With PW6B95-D3(BJ)//ωB97X-D3(BJ), we obtain for the gas-phase reaction Si(CH3)3(NHSi(CH3)3) + Si(OH)(NH2)3 → Si(CH3)3(OSi(NH2)3) + Si(CH3)3(NH2) (second reactant: a molecular model of a silanol on nitride; surface modeled: silicon nitride) (remark: not checked against measurements) a 298 K activation enthalpy for the singlet channel measured from the separated-reactant asymptote of 83.2 kJ/mol.
Calculations on the vapor-phase oxidative addition (OA) step RhCl(PF3)2 + HCl → RhHCl2(PF3)2 with PW6B95-D3(BJ)//ωB97X-D3(BJ) (remark: the same calculation in ωB97M-V missed its lab check on activation energies) yield a 298 K activation enthalpy for the singlet channel measured from the separated-reactant asymptote of -12.6 kJ/mol.
With r2SCAN-D4//PBE0-D3(BJ), we obtain for the gas-phase reaction SbMe3 + H2O → SbMe2(OH) + CH4 (remark: not checked against measurements; the barrier from the reactants' complex may be much higher) a ΔH^‡ at 298 K for one step, referenced to isolated reactants of 155.3 kJ/mol.
With ωB97M(2)//PBE0-D3(BJ), we obtain for the gas-phase reaction InEt2(hmds) + NH3 → InEt2(NH2) + SiMe3(NHSiMe3) (hmds: bis(trimethylsilyl)amido) (remark: not checked against measurements; the saddle lies below the separated products; the barrier from the reactants' complex may be much higher) a ΔH^‡ at 298 K for one step, referenced to isolated reactants of 2.7 kJ/mol.
Calculations on the protolytic cleavage of a ligand from WCl6 by HN(CH3)2 yielding W(N(CH3)2)Cl5 and HCl in the gas phase with r2SCAN-D4//ωB97X-D3(BJ) (remark: the same calculation in ωB97M-V missed its lab check on activation energies) yield a 298 K activation enthalpy for the singlet channel measured from the separated-reactant asymptote of 65.8 kJ/mol.
With PBE0-D3(BJ), we obtain for the gas-phase reaction SiH3OH → SiH2O + H2 (remark: the same calculation in ωB97M-V missed its lab check on main-group barriers) an activation enthalpy at 298 K (one step) of 264.8 kJ/mol and an activation entropy at 298 K and 1 bar (one step) of -8 J/(mol K).
With ωB97M-V//PBE0-D3(BJ), we obtain for the gas-phase reaction Rh(C5Me5)(chd) + H2 → RhH(chd) + C5Me5H (chd: 1,3-cyclohexadiene) (remark: not checked against measurements; the saddle lies below the separated products; oxidative addition wasn't searched) a ΔH^‡ at 298 K for one step, referenced to isolated reactants of 188.2 kJ/mol, a one-step Gibbs activation energy at 298 K and 1 bar with respect to the free reactants of 223 kJ/mol, a one-step Gibbs activation energy at 500 K and 1 bar with respect to the free reactants of 249 kJ/mol and a one-step Gibbs activation energy at 700 K and 1 bar with respect to the free reactants of 275 kJ/mol.
With PW6B95-D3(BJ)//ωB97X-D3(BJ), we obtain for the gas-phase ligand exchange MoOF4 + SiH2Cl2 → MoH(O)F3 + SiHCl2F (remark: not checked against measurements) a 298 K activation enthalpy for the singlet channel measured from the separated-reactant asymptote of 65.3 kJ/mol.
Calculations on the gas-phase reaction AlH2(SMe) → AlH + MeSH with CCSD(T)//PBE0-D3(BJ) (remark: not checked against measurements) yield an enthalpy of activation at 298 K (one step) of 259.1 kJ/mol.
Calculations on the gas-phase reaction Nb(NtBu)(NEt2)3 → Nb(NtBu)H(NEt2)2 + EtN=CHMe with ωB97M-V//PBE0-D3(BJ) (remark: not checked against measurements; the saddle lies below the separated products) yield an enthalpy of activation at 298 K (one step) of 157.4 kJ/mol, an activation Gibbs energy ΔG‡ at 298 K and 1 bar for a single step of 163 kJ/mol, an activation Gibbs energy ΔG‡ at 500 K and 1 bar for a single step of 165 kJ/mol and an activation Gibbs energy ΔG‡ at 700 K and 1 bar for a single step of 167 kJ/mol.
Calculations on the protolytic elimination of H2 from SiHCl3 + N2H4 to form SiCl3NHNH2 in the gas phase with PBE0-D3(BJ)//ωB97X-D3(BJ) (remark: the same calculation in ωB97M-V missed its lab check on activation energies) yield a 298 K activation enthalpy for the singlet channel measured from the separated-reactant asymptote of 118.2 kJ/mol.
Calculations on the gas-phase reaction MoO2(NMe2)2 → MoO2H(NMe2) + MeN=CH2 with r2SCAN-D4//PBE0-D3(BJ) (remark: not checked against measurements) yield an enthalpy of activation at 298 K (one step) of 190.7 kJ/mol.
Calculations on the gas-phase reaction La(tBu)3 → LaH(tBu)2 + Me2C=CH2 with ωB97M(2)//PBE0-D3(BJ) (remark: not checked against measurements; the saddle lies below the separated products) yield an enthalpy of activation at 298 K (one step) of 48.3 kJ/mol.
With ωB97M(2)//PBE0-D3(BJ), we obtain for the gas-phase reaction RuCp(dmpd) + NH3 → Ru(dmpd)(NH2) + CpH (dmpd: 2,4-dimethylpentadienyl) (remark: not checked against measurements; the saddle lies below the separated products; the barrier from the reactants' complex may be much higher) a ΔH^‡ at 298 K for one step, referenced to isolated reactants of 196.6 kJ/mol.
With PBE0-D3(BJ), we obtain for the gas-phase reaction Hf(MeCp)2Me(OMe) + H2O → Hf(MeCp)Me(OH)(OMe) + MeCpH (remark: not checked against measurements; the barrier from the reactants' complex may be much higher) a ΔH^‡ at 298 K for one step, referenced to isolated reactants of 69.9 kJ/mol and an entropy of activation at 298 K and 1 bar (elementary step, from separated reactants) of -148 J/(mol K).
Calculations on the gas-phase reaction Hf(CH3O)3Cp + B(OH)(OSiH3)2 → Hf(OB(OSiH3)2)(CH3O)3 + CpH (second reactant: a molecular model of boron's hydroxyl; surface modeled: silica) with ωB97M-V//ωB97X-D3(BJ) (remark: not checked against measurements; another of the model's groups binds in the highest saddle, which may lie too low; part of the path wasn't followed, so the barrier may be higher) yield a 298 K activation enthalpy for the singlet channel measured from the separated-reactant asymptote of 45.5 kJ/mol.
With PBE0-D3(BJ), we obtain for the gas-phase reaction SiH(CH3)3 → Si(CH3)2 + CH4 (remark: the same calculation in ωB97M-V missed its lab check on main-group barriers) an activation enthalpy at 298 K (one step) of 304.3 kJ/mol and an activation entropy at 298 K and 1 bar (one step) of 13 J/(mol K).
With ωB97M-V//ωB97X-D3(BJ), we obtain for the gas-phase addition OsO4 + HCl → OsO3(OH)Cl (remark: not checked against measurements) a 298 K activation enthalpy for the singlet channel measured from the separated-reactant asymptote of 91.4 kJ/mol.
With PBE0-D3(BJ)//ωB97X-D3(BJ), we obtain for the protolytic elimination of HBr from MoO2Br2 + HI to form MoO2BrI in the gas phase (remark: the same calculation in ωB97M-V missed its lab check on activation energies) a 298 K activation enthalpy for the singlet channel measured from the separated-reactant asymptote of 41.8 kJ/mol.
With ωB97M-V//PBE0-D3(BJ), we obtain for the gas-phase reaction SbBr3 + H2O → SbBr2(OH) + HBr (remark: not checked against measurements; the saddle lies below the separated products; the barrier from the reactants' complex may be much higher) a ΔH^‡ at 298 K for one step, referenced to isolated reactants of 47.8 kJ/mol, a one-step Gibbs activation energy at 298 K and 1 bar with respect to the free reactants of 89 kJ/mol, a one-step Gibbs activation energy at 500 K and 1 bar with respect to the free reactants of 119 kJ/mol and a one-step Gibbs activation energy at 700 K and 1 bar with respect to the free reactants of 148 kJ/mol.
Calculations on the gas-phase reaction Li(OiPr) → LiH + Me2CO with PBE0-D3(BJ)//ωB97M-V (remark: not checked against measurements; the saddle lies below the separated products) yield an enthalpy of activation at 298 K (one step) of 113.6 kJ/mol.
With r2SCAN-D4//PBE0-D3(BJ), we obtain for the gas-phase reaction SnMe3(O2CH) → SnHMe3 + CO2 (remark: not checked against measurements) an enthalpy of activation at 298 K (one step) of 143.2 kJ/mol.
Calculations on the vapor-phase ligand metathesis of AlH(CH3)2 with SiH2I2 giving AlH(CH3)I and SiH2ICH3 with ωB97M-V//ωB97X-D3(BJ) (remark: not checked against measurements) yield a 298 K activation enthalpy for the singlet channel measured from the separated-reactant asymptote of 72.9 kJ/mol.
With PBE0-D3(BJ), we obtain for the gas-phase reaction AlEt2Cl + HF → AlEt2F + HCl (remark: not checked against measurements; the saddle lies below the separated products; the reactants first form a complex; the barrier from the reactants' complex may be much higher) a ΔH^‡ at 298 K for one step, referenced to isolated reactants of -42.4 kJ/mol and an entropy of activation at 298 K and 1 bar (elementary step, from separated reactants) of -149 J/(mol K).